When Sc5Bi2Sb2 (Cmce) is calculated with r2SCAN meta-GGA, the electron occupation of the 3d subshell per scandium atom is 1.9, the barycentre of the filled part of the Sc 3d band referenced to the Fermi energy is -2.08 eV, the electron occupation of the 6s subshell per bismuth atom is 1.7, the barycentre of the filled part of the Bi 6s band referenced to the Fermi energy is -11.44 eV, the electron occupation of the 6p subshell per bismuth atom is 4.0 and the barycentre of the filled part of the Bi 6p band referenced to the Fermi energy is -2.93 eV. When the thallium tin telluride Tl$_{4}$SnTe$_{3}$ (I4/mcm) is calculated with r²SCAN+rVV10, the electron occupation of the 5s subshell per tellurium atom is 1.8, the occupied Te 5s band center relative to the valence band maximum is -10.88 eV, the electron occupation of the 5p subshell per tellurium atom is 4.3 and the occupied Te 5p band center relative to the valence band maximum is -2.25 eV. We ran r²SCAN+rVV10 shifted to the HSE06 gap on the strontium manganese hafnium selenide Sr$_{2}$MnHfSe$_{5}$ (Cmc2$_{1}$) and found that its refractive index n along [100] at λ = 589 nm is 2.97, its refractive index n along [010] at λ = 589 nm is 2.98 and its refractive index n$_{c}$ at 589 nm is 2.80. When the magnesium zinc antimonide MgZn$_{3}$Sb$_{3}$ (R$\bar{3}$) is calculated with r2SCAN meta-GGA, the N(E$_{F}$) with SOC is 0.28 per eV per atom. When rhombohedral dichromium trisulfide is calculated with r2SCAN meta-GGA, the effective density of states in the valence band at 300 K is 4.8e+19 cm^-3, the splitting between the top valence band and the next same-spin band is 0.00 eV and the energy distance to the opposite-spin VBM is 0.06 eV. We ran r2SCAN meta-GGA on the platinum silver boride Pt$_{2}$AgB (Cmcm) and found that its imaginary part of the interband dielectric function at 0.5 eV is 26, its imaginary part of the interband dielectric function at 0.75 eV is 28, its imaginary part of the interband dielectric function at 1 eV is 24, its imaginary part of the interband dielectric function at 1.25 eV is 31, its imaginary part of the interband dielectric function at 1.5 eV is 25 and its imaginary part of the interband dielectric function at 2 eV is 22. We ran r2SCAN meta-GGA on intermetallic VCr$_{2}$Ir$_{5}$ (Immm) and found that its N(E$_{F}$) with SOC is 0.72 per eV per atom and its E$_{coh}$ (SOC) is 5.81 eV atom⁻¹. We ran HSE06 hybrid DFT on Mg2TiSnO6 (R3) and found that its theoretical smallest direct gap is 5.03 eV, its theoretical E$_{gap}$ with SO coupling is 4.88 eV and its theoretical smallest same-k valence-to-conduction gap with SOC is 5.03 eV. When the calcium magnesium sulfide CaMgS$_{2}$ (P4/mmm) is calculated with r2SCAN meta-GGA, the nearest-neighbour Ca–S distance is 2.74 angstrom and the nearest-neighbour Mg–S distance is 2.74 angstrom. We ran r²SCAN+U on the copper iron fluoride CuFeF$_{6}$ (R$\bar{3}$) and found that its J$_{s}$ is 0.37 T. When the calcium silver nickel fluoride CaAg$_{2}$NiF$_{6}$ (Pmmn) is calculated with HSE06 hybrid DFT, the theoretical electronic band gap is 3.57 eV. We ran r2SCAN meta-GGA on intermetallic Ti$_{2}$Pt$_{9}$Sn (P4/mmm) and found that its imaginary part of the interband dielectric function at 0.5 eV is 33, its imaginary part of the interband dielectric function at 0.75 eV is 37, its imaginary part of the interband dielectric function at 1 eV is 51, its imaginary part of the interband dielectric function at 1.25 eV is 38, its imaginary part of the interband dielectric function at 1.5 eV is 29 and its imaginary part of the interband dielectric function at 2 eV is 40. When Y$_{3}$Se$_{2}$S$_{2}$ (C2/m) is calculated with r²SCAN+rVV10, the incompressibility is 60 GPa. We ran r2SCAN meta-GGA on Ti6CoRh (I4/mmm) and found that its maximum spin moment within an atomic sphere is 1.42 μ_B. We ran r2SCAN meta-GGA on the zirconium gallium carbide Zr$_{6}$GaC$_{4}$ (Cmcm) and found that its elastic shear modulus is 122 GPa, its Young's modulus of elasticity is 297 GPa, its Poisson's ratio ν is 0.22, its mass per unit volume is 6.59 g/cm³, its inverse volume compressibility is 175 GPa and its universal anisotropy index (5G_V/G$_{R}$ + K$_{V}$/K$_{R}$ − 6) is 0.10. We ran r2SCAN meta-GGA on the strontium copper silicide Sr$_{3}$Cu$_{4}$Si$_{4}$ (Immm) and found that its electron occupation of the 3d subshell per copper atom is 9.7, its barycentre of the filled part of the Cu 3d band referenced to the Fermi energy is -3.29 eV, its electron occupation of the 3p subshell per silicon atom is 3.6 and its barycentre of the filled part of the Si 3p band referenced to the Fermi energy is -2.42 eV.